Calculated properties

At the r2SCAN on HSE06 geometries level, a Ga substitutional on Zr in m-ZrO2 (charge 0, spin 1/2, about C1 symmetry, nucleus: Zr with 7 O at 2.05 to 2.29 Å, 2.29 Å from the atom with the most spin) (remark: a lower, rearranged state exists) shows a quadrupole coupling eQVzz/h of ⁹¹Zr of -33.9 MHz and a net spin on the atom (in its Voronoi cell) of -0.013 electrons.

According to HSE06, Y on Hf's site next to interstitial H in HfZrO4 (Pc) (polar orthorhombic phase, Hf and Zr in alternate (001) planes, charge +1, spin 1/2, about C1 symmetry, nucleus: Zr with 7 O at 2.06 to 2.24 Å, 2.16 Å from the atom with the most spin) has a quadrupole coupling eQVzz/h of ⁹¹Zr of 29.9 MHz, a field-gradient asymmetry η of 0.21, a net spin on the atom (in its Voronoi cell) of -0.022 electrons, a net s spin on the atom (in its PAW sphere) of -0.003 electrons, a net p spin on the atom (in its PAW sphere) of -0.001 electrons and a net d spin on the atom (in its PAW sphere) of -0.016 electrons.